Calculated properties

1. Li$_2$Ba$_2$CeO$_5$ (space group C2/m, no. 12): r²SCAN theoretical band-gap energy 2.39 eV
2. TmRhO3 (space group Pnma), temperature: 300: Boltzmann equation in r2SCAN mean phonon thermal conductivity at room temperature calculated with the r2SCAN functional 2.33 W/m·K, lowest directional κ$_L$ at room temperature (r2SCAN, phonon BTE) 1.80 W/m·K, max-to-min anisotropy ratio of the phonon thermal conductivity at room temperature from r²SCAN BTE calculations 1.45, r2SCAN average phonon linewidth-to-frequency ratio at room temperature 6.2 %, relative coherence contribution to the lattice thermal conductivity at room temperature (BTE, r2SCAN) 22 %
3. Pt$_3$CuBi$_8$ (space group R-3, no. 148): r2SCAN+rVV10 solar absorptance α$_s$ (flat surface) 34 %
4. NaLiMnSe2 (space group P3m1): HSE06 theoretical E$_g$ (direct) 2.96 eV
5. Rb$_2$Au$_2$Cl$_5$ (space group P-1, no. 2): r²SCAN maximum-to-median ratio of the three plasma frequency components, calculated with r2SCAN 12.2
6. LuSI (space group Pmmn): r2SCAN+rVV10 formation enthalpy -2.00 eV per atom
7. CaBi$_2$SnI$_4$ (space group P-3m1, no. 164): r2SCAN+rVV10 mass per unit volume 5.64 g cm⁻³, signed distance to the hull of all other phases (positive above) 32 meV/atom, cohesive energy 2.93 eV per atom
8. Cs$_2$BiSb (space group P2$_1$2$_1$2$_1$, no. 19): r2SCAN+rVV10 electric field gradient V$_{zz}$ at the Sb site -42.37 10²¹ V/m², Sb quadrupolar asymmetry parameter η$_Q$ 0.49, highest zero-field quadrupole resonance frequency of antimony-121 159.93 MHz
9. MgCuSn (space group F-43m, no. 216): r2SCAN, for the best-conducting or the mean polarisation E$_{pl}$ of the lowest plasmon mode (best-conducting or average polarization) 2.03 eV
10. YBi$_2$O$_3$Cl$_3$ (space group C2/m, no. 12): r²SCAN r2SCAN-calculated ε$_{inf}$ 4.80
11. BaZn$_5$ (space group P6/mmm, no. 191): r²SCAN solar absorptance α$_s$ (flat surface) 32 %, −Re(ε)/Im(ε) at a wavelength of 250 nm 1.23, reflectance R at λ = 250 nm 62 %, daylight transmittance at a film thickness of 10 nm 15 %, ΔR between polarizations at 250 nm 2 points, second-largest principal plasma energy ħω_p as a fraction of the largest 0.81
12. BaMgSnBi (space group I4/mmm): r2SCAN+rVV10 solar absorptance α$_s$ (flat surface) 56 %, −Re(ε)/Im(ε) at a wavelength of 555 nm 0.00, reflectance R at λ = 555 nm 31 %, daylight transmittance at a film thickness of 10 nm 48 %, ΔR between polarizations at 555 nm 12 points, second-largest principal plasma energy ħω_p as a fraction of the largest 1
13. MgIr$_3$Al$_2$ (space group Cmmm, no. 65): r²SCAN net magnetization 0.00 Bohr magnetons per atom
14. ScCu$_2$Tl (space group Fm-3m, no. 225): r2SCAN with the coupling to phonons Sommerfeld constant γ from r2SCAN 4.08 mJ/(mol K²)
15. AlSiS (space group R-3m, no. 166): derived from a calculation of effective masses (r2SCAN on HSE06+D3's structure, without spin-orbit coupling) average in-plane hole effective mass (r2SCAN) 0.30 m_0
16. InGa2AsTe3 (space group Cm): r2SCAN+rVV10 formation enthalpy -0.37 eV per atom
17. Pd$_4$AgCdP (space group P4/mmm, no. 123): phonons alone in PBEsol, at 300 K electron mean free path at room temperature 21.8 nm
18. scandium sesquisulfide (space group C2/m, no. 12): HSE06 ε$_∞$ 6.42, frequency of the softest optical mode at the Brillouin-zone center 128 1/cm, wavenumber of the highest vibrational mode at the Brillouin zone center with TO–LO splitting 407 1/cm
19. barium azide (space group C2/m, no. 12): r²SCAN mass per unit volume 3.01 g cm⁻³, signed distance to the hull of all other phases (positive above) 82 meV/atom, cohesive energy 4.61 eV per atom [experiment: Ba(N3)2 (P21/m): density = 3.22 g/cm³]
20. Sr$_2$Mg$_2$Zn (space group Immm, no. 71): r2SCAN, from the optical spectrum Drude plasma energy ħω_p 3.89 eV
21. niobia (space group P2/m, no. 10): r2SCAN with independent particles and HSE06's gap, at 589 nm birefringence at 589 nm (if below the direct band gap) 0.410, refractive index n at 589 nm (below the direct band gap) 2.46
22. ordered Ta$_{0.5}$Nb$_{2.5}$Te$_2$ (space group P4/mmm, no. 123): r2SCAN+rVV10 net magnetization 0.00 Bohr magnetons per atom
23. CaGeO$_2$(OH)$_2$ (space group Fdd2, no. 43): r²SCAN r2SCAN-calculated ε$_{inf}$ 2.96
24. RbPN$_2$ (space group Cmce, no. 64): r²SCAN mass per unit volume 3.91 g cm⁻³, cohesive energy 4.12 eV per atom